## vacant O site near the boundary between non-crystalline HfO<sub>2</sub> and non-crystalline SiO<sub>2</sub>, within non-crystalline HfO<sub>2</sub>, 0.3 Å from interface no. 1
HISS results
remark: one site in one model; a metastable level in HSE06; a lower structure may be missing; the same calculation in HSE06 missed its lab check
+2/+1 trap level above the valence band edge of amorphous HfO<sub>2</sub>: 4.53 eV

## vacant O site near the boundary between non-crystalline HfO<sub>2</sub> and non-crystalline Al<sub>2</sub>O<sub>3</sub>, d = 0.5 Å from interface 2 into a-HfO<sub>2</sub>, first shell 1 Al / 3 Hf
r2SCAN meta-GGA results
remark: one site in one model; not converged with the cell's size; a lower structure may be missing; the same calculation in HSE06 missed its lab check
+2/0 trap level above the valence band edge of amorphous HfO<sub>2</sub>: 3.11 eV